Computed values

We ran r2SCAN on K2CuFe2S4H [No. 39] and found that its bulk modulus is 31 GPa.
We ran r2SCAN on Mn3P [No. 221] and found that its bulk modulus is 97 GPa.
When Bi2K [No. 12] is calculated with r2SCAN+rVV10, the bulk modulus is 20 GPa.
We ran PBEsol on Sn3Pd13Ni4 [No. 123] and found that its bulk modulus is 189 GPa.